alpha-gallium nitride, Nb at the Ga position, charge +1, spin 1/2, about C1 symmetry, nucleus: Ga with 4 N at 1.94 to 1.97 Å, 3.29 Å from the atom with the most spin by DFT-HSE06 => quadrupole coupling eQVzz/h of ⁶⁹Ga 8.89 MHz, field-gradient asymmetry η 0.14, net spin on the atom (in its Voronoi cell) 0.011 electrons, net s spin on the atom (in its PAW sphere) 0.004 electrons, net p spin on the atom (in its PAW sphere) 0.006 electrons, net d spin on the atom (in its PAW sphere) 0.001 electrons
β-gallium(III) oxide, defect pair of N at the O position and the Ga self-interstitial, charge +1, spin 1/2, on the O site with 3 Ga at a mean 1.87 Å, about Cs symmetry, nucleus: Ga with 4 O at 1.85 to 2.14 Å and 1 Ga at 2.52 Å, part of the defect, 2.52 Å from the atom with the most spin by DD-PBE0 on HSE06 geometries (remark: this charge is never the stable one) => quadrupole coupling eQVzz/h of ⁶⁹Ga -28.5 MHz, net spin on the atom (in its Voronoi cell) 0.212 electrons